| Crystal | Space group | Method | Result |
|---|---|---|---|
| ordered Cd0.25Zn0.75S | R3m | r2SCAN+rVV10 | magnetic moment per atom 0.00 Bohr magnetons per atom |
| Br3ClTa | C2/m | DFT-HSE06 | formation energy per atom -1.13 eV atom⁻¹ |